Computed values

r2SCAN+U predicts that a random alloy of YV0.25Mn0.75O3 (space group Pnma) has an average first-neighbour V–O interatomic distance of 2.02 angstrom and an average first-neighbour Mn–O interatomic distance of 2.03 angstrom. r²SCAN predicts that a random substitutional alloy of Ta₀.₅Sc₀.₅B₂ (space group P6/mmm) has an average first-neighbour Ta–B interatomic distance of 2.46 angstrom and an average first-neighbour Sc–B interatomic distance of 2.47 angstrom. r²SCAN predicts that a random alloy of CuAl0.25Ga0.75Se2 (space group I-42d) has an average first-neighbour Al–Se interatomic distance of 2.41 angstrom and an average first-neighbour Ga–Se interatomic distance of 2.43 angstrom. r²SCAN predicts that a random substitutional alloy of Ir₀.₇₄₆Au₀.₂₅₄ (space group Fm-3m) has a mean separation between nearest-neighbor iridium atoms of 2.74 angstrom, an average first-neighbour Ir–Au interatomic distance of 2.81 angstrom and a mean separation between nearest-neighbor gold atoms of 2.79 angstrom. r²SCAN predicts that a random substitutional alloy of V₀.₂₅Mg₀.₇₅B₂ (space group P6/mmm) has an average first-neighbour V–B interatomic distance of 2.40 angstrom and an average first-neighbour Mg–B interatomic distance of 2.45 angstrom. r²SCAN predicts that a random substitutional alloy of Nb₀.₅V₀.₅Al₃ (space group I4/mmm) has an average first-neighbour Nb–Al interatomic distance of 2.80 angstrom and an average first-neighbour V–Al interatomic distance of 2.76 angstrom. r²SCAN predicts that a random substitutional alloy of Nb₀.₂₅V₀.₇₅ (space group Im-3m) has a mean separation between nearest-neighbor niobium atoms of 2.74 angstrom, an average first-neighbour Nb–V interatomic distance of 2.70 angstrom and a mean separation between nearest-neighbor vanadium atoms of 2.63 angstrom. r²SCAN predicts that a random substitutional alloy of CoRhMnAl (space group Fm-3m) has an average first-neighbour Co–Mn interatomic distance of 2.50 angstrom, an average first-neighbour Co–Al interatomic distance of 2.52 angstrom, an average first-neighbour Rh–Mn interatomic distance of 2.57 angstrom and an average first-neighbour Rh–Al interatomic distance of 2.56 angstrom. r2SCAN+U gives a random substitutional alloy of Sr₂V₀.₈₇₅Ti₀.₁₂₅O₄ (space group I4/mmm) an average first-neighbour V–O interatomic distance of 1.94 angstrom and an average first-neighbour Ti–O interatomic distance of 1.96 angstrom. r2SCAN+rVV10 gives a random substitutional alloy of HgMgS (Hg fraction 0.255) (space group F-43m) an average first-neighbour Hg–S interatomic distance of 2.55 angstrom and an average first-neighbour Mg–S interatomic distance of 2.44 angstrom. r²SCAN predicts that a random substitutional alloy of Zn₀.₇₅Cd₀.₂₅TiO₃ (space group R-3) has an average first-neighbour Zn–O interatomic distance of 2.14 angstrom and an average first-neighbour Cd–O interatomic distance of 2.27 angstrom. r²SCAN gives a random substitutional alloy of Cu(Ti₀.₇₅Co₀.₂₅)₂S₄ (space group Fd-3m) an average first-neighbour Ti–S interatomic distance of 2.44 angstrom and an average first-neighbour Co–S interatomic distance of 2.31 angstrom.